Calculated properties

HSE06 with spin–orbit coupling run on open-framework elemental silicon (Si24) [No. 63], electrons finished: Seebeck coefficient at 900 K (doping 1e+18 per cm³) = -618 μV/K, Seebeck coefficient at 900 K (doping 1e+19 per cm³) = -439 μV/K, Seebeck coefficient at 900 K (doping 1e+20 per cm³) = -244 μV/K, Seebeck coefficient at 900 K (doping 1e+21 per cm³) = -86 μV/K
r2SCAN+U run on Sr2YMn3O8 [P4/mmm], at 300 K (remark: metallic, and in good metals electrons carry most of the heat; the lattice part leaves out scattering by electrons, so may be too high) finished: lattice thermal conductivity = 4.6 W/(m K), isotopically pure lattice thermal conductivity = 4.6 W/(m K), lattice thermal conductivity in 100 nm grains = 3.8 W/(m K), lattice thermal diffusivity = 1.6 mm²/s, isochoric heat capacity = 2.81 MJ/(m³ K), heat capacity weighted anharmonic linewidth percent of frequency = 3.8
DFT-r2SCAN run on GaN [P42/mnm] finished: mean phonon frequency (Ga) = 241 cm-1, mean phonon frequency (N) = 591 cm-1
r2SCAN+rVV10 run on CuGa₃As₂Te₂ [No. 115], at a temperature of 600 K finished: lattice thermal conductivity within one 100 nm grain (a) = 4.3 W/(m K), lattice thermal conductivity within one 100 nm grain (b) = 4.3 W/(m K), lattice thermal conductivity within one 100 nm grain (c) = 2.4 W/(m K)